Calculated properties

antiparallel bilayer of CdI2-type ZnBr2 with its upper layer shifted 1/6 of the cell's long diagonal from AbC CbA stacking, sites lettered from the bottom, anions in capitals, AbC AcB is at 1/3 by r2SCAN+rVV10 (remark: not checked against measurements) => E − E(AbC AcB) 33.14 meV per unit cell, vertical distance between the nearest atomic planes of adjacent layers 3.619 Å, ΔV (top vacuum − bottom vacuum) -0.3 mV
PtSSe/PtSe2 van der Waals bilayer in AbC CbA stacking, upper PtSSe layer with Se facing PtSe2, S facing vacuum and Pt in between, atomic planes listed from the bottom, A/B/C for anions, layers strained to share one in-plane unit cell by rev-vdW-DF2 (remark: not checked against measurements; sensitive to the choice of valence shells) => E − E(AbC AcB) 113.90 meV per unit cell, vertical distance between the nearest atomic planes of adjacent layers 3.769 Å
ZrSSe/ZrSe2 van der Waals bilayer in AbC CbA stacking, upper ZrSSe layer with S facing ZrSe2, Se facing vacuum and Zr in between, atomic planes listed from the bottom, A/B/C for anions, layers strained to share one in-plane unit cell by optB86b-vdW (remark: not checked against measurements; sensitive to the choice of valence shells) => E − E(AbC AcB) 63.10 meV per unit cell, vertical distance between the nearest atomic planes of adjacent layers 3.509 Å
a bilayer of SnSSe (Se-Sn-S from the bottom) on PtSe2 midway between AbC AcB and AbC BaC stacking, sites lettered from the bottom, anions in capitals, strained to a common lattice by optB86b-vdW (remark: not checked against measurements; sensitive to the choice of valence shells) => E − E(AbC AcB) 15.17 meV per unit cell, vertical distance between the nearest atomic planes of adjacent layers 3.102 Å